Computed values

Formula, System, Method, Remark, Core-level Ga 2p binding-energy shift (relative to its element's mean in the defect-free film) [eV]
amorphous In-Ga-Zn oxide (In:Ga:Zn = 2:3:1), "Ga atom (neighbours O at 1.85, 1.93, 1.96, 1.98 and 2.12 Å; nearest metal Ga at 3.09 Å), defect-free, quenched sample 8", r²SCAN ΔSCF, not checked against measurements; a learned potential made the glass, 0.23